According to BLYP, the (110) surface of HfPdCu in I4mm (9.5 Å film) (remark: doubtful: it includes the strain energy of another functional's geometry) has a specific surface energy of 1.29 J/m2.

According to LDA+U, the (010) surface of monoclinic NaCoNi2O6 in C2/m, No. 12 (12.5 Å film) (remark: doubtful: it includes the strain energy of another functional's geometry) has a specific surface energy of 1.75 J/m2.

According to SCAN+rVV10, the (111) surface of cubic Y3Al in Pm-3m, No. 221 (5.4 Å film) (remark: doubtful: it includes the strain energy of another functional's geometry) has a specific surface energy of 1.14 J/m2.

At the r2SCAN+SOC level, the (100) surface of LaIrGeN in P4/nmm (12.1 Å film) shows a specific surface energy of 1.36 J/m2.

At the r²SCAN level, the (110) surface of TiAuAl in I4mm (6.2 Å film) shows a specific surface energy of 1.56 J/m2.

At the WC level, the (11-20) surface of trigonal Pb2CdSeTe2 in P3m1, No. 156 (4.4 Å film) (remark: doubtful: it includes the strain energy of another functional's geometry) shows a specific surface energy of 0.22 J/m2.

At the WC level, the (010) surface of orthorhombic YAgSi in Pnma, No. 62 (8.3 Å film) (remark: doubtful: it includes the strain energy of another functional's geometry) shows a specific surface energy of 1.64 J/m2.

According to HSE, the (010) surface of MnB4 in Pnnm (10.7 Å film) (remark: doubtful: it includes the strain energy of another functional's geometry) has a specific surface energy of 4.12 J/m2.

At the HSE level, the (001) surface of Ti2IrRh in Cmcm (8.5 Å film) (remark: doubtful: it includes the strain energy of another functional's geometry) shows a specific surface energy of 2.48 J/m2.

According to LDA, the (001) surface of RuGa2 in Fddd (10.8 Å film) (remark: doubtful: it includes the strain energy of another functional's geometry) has a specific surface energy of 2.10 J/m2.

At the rev-vdW-DF2 level, the (001) surface of tetragonal RuPt2 in I4/mmm, No. 139 (5.8 Å film) (remark: doubtful: it includes the strain energy of another functional's geometry) shows a specific surface energy of 2.03 J/m2.

According to optB88-vdW, the (0001) surface of rhombohedral MnIr2Al4 in R-3m, No. 166 (20.1 Å film) (remark: doubtful: it includes the strain energy of another functional's geometry) has a specific surface energy of 1.82 J/m2.

According to r²SCAN, the (100) surface of orthorhombic HfPdGa2 in Pnma, No. 62 (6.5 Å film) has a specific surface energy of 1.70 J/m2.

At the PET-OMat-S (machine-learned potential) level, the (101) surface of Sc3Ir2Sn in P4/mmm (9.0 Å film) shows a specific surface energy of 1.42 J/m2.

According to HISS, the (100) surface of monoclinic La3Ni7Cu2 in C2/m, No. 12 (12.3 Å film) (remark: doubtful: it includes the strain energy of another functional's geometry) has a specific surface energy of 1.31 J/m2.

At the r²SCAN level, the (10-10) surface of hexagonal TiNbSi in P-62m, No. 189 (11.7 Å film) shows a specific surface energy of 2.60 J/m2.

At the GGA-PBEsol level, the (10-10) surface of hexagonal Mn3Ga in P6_3/mmc, No. 194 (8.8 Å film) (remark: not the ground state; doubtful) shows a specific surface energy of 1.80 J/m2.

At the WC level, the (010) surface of monoclinic CoRhAs2 in P2_1/m, No. 11 (7.0 Å film) (remark: doubtful: it includes the strain energy of another functional's geometry) shows a specific surface energy of 1.36 J/m2.

At the MACE-MPA-0 (machine-learned potential) level, the (100) surface of tetragonal RbK2PtO4 in I-4m2, No. 119 (12.7 Å film) shows a specific surface energy of 0.51 J/m2.

At the GGA-PBEsol level, the (001) surface of table salt (NaCl) (8.4 Å film) shows a specific surface energy of 0.17 J/m2. In experiments on the (001) surface of NaCl (Fm-3m), the surface energy is 0.3 J/m² ((001) face, extrapolated to 0 K, cleavage or contact angle).

According to LDA, the (100) surface of orthorhombic Mg2InBi in Pmmn, No. 59 (10.6 Å film) (remark: doubtful: it includes the strain energy of another functional's geometry) has a specific surface energy of 0.41 J/m2.

At the PBEsol+D3(BJ) level, the (001) surface of pyrite-type lead(IV) oxide in Pa-3, No. 205 (5.4 Å film) (remark: doubtful: it includes the strain energy of another functional's geometry) shows a specific surface energy of 1.40 J/m2.

According to GGA-PBEsol, the (11-20) surface of rhombohedral ordered Ga0.2Al0.8As0.2Sb0.8 in R3m, No. 160 (8.6 Å film) has a specific surface energy of 0.59 J/m2.

According to PET-MAD-S 1.6 (machine-learned potential), the (10-10) surface of HgBi2 in P-3m1 (15.6 Å film) has a specific surface energy of 0.50 J/m2.

At the MACE-MPA-0 (machine-learned potential) level, the (100) surface of zircon-type cerium(IV) orthosilicate (10.5 Å film) shows a specific surface energy of 0.61 J/m2.

According to HSE, the (001) surface of orthorhombic Ti5C4O in Immm, No. 71 (15.2 Å film) (remark: doubtful: it includes the strain energy of another functional's geometry) has a specific surface energy of 3.66 J/m2.

At the GGA-PBEsol level, the (11-20) surface of trigonal K2PbSnAs2 in P3m1, No. 156 (8.4 Å film) shows a specific surface energy of 0.42 J/m2.

According to r²SCAN, the (110) surface of tetragonal BSi2P in I-42d, No. 122 (8.8 Å film) has a specific surface energy of 1.92 J/m2.

At the PBEsol+SOC level, the (001) surface of orthorhombic Ce2Ni2Sn in Immm, No. 71 (3.9 Å film) shows a specific surface energy of 1.32 J/m2.

At the GGA-PBEsol level, the (11-20) surface of CrTi2MoN4 in P3m1 (5.6 Å film) shows a specific surface energy of 2.45 J/m2.

At the SevenNet-l3i5+D3(BJ) (machine-learned potential) level, the (110) surface of cubic RbKMnF6 in F-43m, No. 216 (5.9 Å film) shows a specific surface energy of 0.28 J/m2.

According to MACE-MPA-0 (machine-learned potential), the (010) surface of orthorhombic cobalt arsenic sulfide (CoAsS) in Pca2_1, No. 29 (11.0 Å film) has a specific surface energy of 1.21 J/m2.